In3Se in I4/mmm, #139 / HSE06 / calculated VBM–CBM gap: 0.00 eV
Ba5SrLa2Cd8 in I4/mmm / HSE06 / calculated VBM–CBM gap: 0.00 eV
LiLa2O3H in Immm, #71 / PBEsol / calculated VBM–CBM gap: 1.82 eV
Y3CuSe6 in P-1, #2 / HSE06 (remark: doubtful) / calculated VBM–CBM gap: 0.27 eV
Rb2CuCrCl6 in P-3m1, #164, spiral order, spins rotating in 120° steps / HSE06 / calculated VBM–CBM gap: 2.21 eV
Cu2CoCl4 in I-42m, #121 / LDA / calculated VBM–CBM gap: 0.33 eV
CaIn2Sb in P4/mmm, at 1.5 GPa / r2SCAN+rVV10+SOC / calculated VBM–CBM gap: 0.00 eV
Nb2W2CN2 in C2, #5, C2 configuration / PBEsol / calculated VBM–CBM gap: 0.00 eV
Ga2AlP3 in Cm, #8, +1% biaxial strain parallel to (010) / PBE0@PBE / calculated VBM–CBM gap: 2.76 eV
CsScCdF6 in P312, #149 / mBJ / calculated VBM–CBM gap: 7.95 eV
Ga2Al2Se3S in P3m1, #156, at p = 4 GPa / GLLB-SC / calculated VBM–CBM gap: 1.41 eV
SrHSeBr in P63mc, #186 / revTPSS / calculated VBM–CBM gap: 3.38 eV